Compound; Method; Remark; Distance to the nearest Cu atom (at the step's foot) [Å]; Bader charge (at the step's foot) [e]; Magnitude of its Hirshfeld spin moment (at the step's foot) [μB]
lone copper adatom at a close-packed step on Cu(100) whose edge has zinc in every second site; r²SCAN+rVV10; the added element's arrangement is assumed; 2.37; -0.01; 0.00